Calculated properties

[PBEsol] Pd3NiGeSi3 in #6: average of the 10 shortest interatomic distances from the Pd site = 2.644 angstrom
[PBEsol] PdNi3Ge2Si2 in #6: average of the 10 shortest interatomic distances from the Pd site = 2.604 angstrom
[r2SCAN] PdPtNi2Si4 in Pm: average of the 10 shortest interatomic distances from the Pd site = 2.588 angstrom
[PBEsol] PdNi3GeSi3 in #6: average of the 10 shortest interatomic distances from the Pd site = 2.572 angstrom
[PBE] ordered PdGe0.5Si0.5 in #11: average of the 10 shortest interatomic distances from the Pd site = 2.731 angstrom
[PBEsol] ordered CoPdGe0.5Si1.5 in #6: average of the 10 shortest interatomic distances from the Pd site = 2.641 angstrom
[PBE] CoPdGeSi in #6: average of the 10 shortest interatomic distances from the Pd site = 2.641 angstrom
[PBEsol] ordered PdSi0.25Ge0.75 in #6: average of the 10 shortest interatomic distances from the Pd site = 2.704 angstrom